DFT-r2SCAN run on ReCa2LiO6 in Fm-3m, #225 finished: Poisson's ratio ν_H in the Hill approximation = 0.269, polycrystalline longitudinal sound velocity = 6.021 km s⁻¹, polycrystalline transverse sound velocity = 3.386 km s⁻¹, θ_D from the mean sound velocity = 500.9 K
DFT-r2SCAN run on Ga2ZnO4 spinel finished: Poisson's ratio ν_H in the Hill approximation = 0.307, polycrystalline longitudinal sound velocity = 7.130 km s⁻¹, polycrystalline transverse sound velocity = 3.761 km s⁻¹, θ_D from the mean sound velocity = 575.1 K
PBE+D3(BJ) run on cubic InP in F-43m, #216 finished: Poisson's ratio ν_H in the Hill approximation = 0.292, empirical Vickers hardness estimate = 4.744 GPa, polycrystalline longitudinal sound velocity = 4.757 km s⁻¹, polycrystalline transverse sound velocity = 2.576 km s⁻¹, θ_D from the mean sound velocity = 290.5 K [observed: Poisson's ratio 0.36, microindentation hardness 4.1 GPa, longitudinal speed of sound 5.13 km/s, transverse speed of sound 3.1 km/s, Debye temperature 321 K]
DFT-PBEsol run on Al4CdMgO8 in F-43m, #216 finished: Poisson's ratio ν_H in the Hill approximation = 0.312, polycrystalline longitudinal sound velocity = 8.246 km s⁻¹, polycrystalline transverse sound velocity = 4.309 km s⁻¹, θ_D from the mean sound velocity = 664.7 K